DFT results

formula & theory & remark & result \\
\hline
amorphous HfO2 with a crystalline ScVN2 metal gate & r2SCAN & a learned potential made the glass & work function Φ of the detached electrode 2.682 eV; work of separation W_sep without relaxation 1.961 J/m2 \\
YScO3(100) (Pnma) grown on PbTiO3(110) (Pm-3m) & r2SCAN+rVV10 with HSE06 band edges & - & valence-band edge of YScO3 above that of PbTiO3 -0.85 eV; conduction-band edge of YScO3 above that of PbTiO3 2.75 eV \\
Pa-3 PdAs2(110) on C2/c MgGeO3(010) & r2SCAN+rVV10 & - & shortest film–substrate distance 2.03 angstrom; interface dipole (ID) 0.68 eV \\
ZnSb(001) (Pbca) on Cu2CdSiS4(010) (Pmn2_1) & r2SCAN+rVV10 & - & interface separation energy 0.59 J/m2; shortest film–substrate distance 2.51 angstrom; interface dipole (ID) 0.18 eV \\
NbRu(101) (P4/mmm)/Ca3PN(100) (Pm-3m) contact & r2SCAN+rVV10 with HSE06 band edges & this method failed a lab check: a barrier's change between two metals on one substrate & Schottky barrier to the conduction band 1.04 eV; Schottky barrier to the valence band 0.58 eV \\
amorphous B0.6Hf0.4O1.46N0.16 on Si & r2SCAN with hybrid band edges & a learned potential made the glass; this method failed its lab check & conduction band discontinuity (barrier for electrons) 1.865 eV; valence band discontinuity (barrier for holes) 3.765 eV \\
amorphous ZrO2 with a BiTi metal gate & r2SCAN & a learned potential made the glass & work function Φ of the detached electrode 3.765 eV; work of separation W_sep without relaxation 1.215 J/m2 \\
amorphous ZrO2 with a crystalline Tc metal gate, with 4.5 interfacial O atoms per nm² & r2SCAN & a learned potential made the glass; this method failed its lab check & effective work function (EWF) 4.510 eV \\
junction between In0.125Al0.125Ga0.75As and AlAs, (001) orientation, at the in-plane lattice constant of GaAs & HSE06 + spin-orbit coupling & - & conduction-band edge of AlAs above that of In0.125Al0.125Ga0.75As 0.131 eV; valence-band edge of In0.125Al0.125Ga0.75As above that of AlAs 0.561 eV; calculated energy gap of In0.125Al0.125Ga0.75As 1.280 eV; calculated energy gap of AlAs 1.971 eV \\
junction between Si0.75Ge0.25 and Si0.9375Sn0.0625, (110) orientation, at the in-plane lattice constant of Si & HSE06 + spin-orbit coupling & - & conduction-band edge of Si0.9375Sn0.0625 above that of Si0.75Ge0.25 -0.134 eV; valence-band edge of Si0.75Ge0.25 above that of Si0.9375Sn0.0625 0.006 eV; calculated energy gap of Si0.75Ge0.25 0.907 eV; calculated energy gap of Si0.9375Sn0.0625 0.778 eV \\
amorphous ZrO2 with a crystalline NbTaC2 metal gate, with 4.5 interfacial O atoms per nm² & r2SCAN with HSE06 band edges & a learned potential made the glass; doubtful & Schottky barrier to the valence band 4.007 eV \\
TiAl/c-BN(110) interface & r2SCAN & - & interfacial energy γ 2.82 J/m2 \\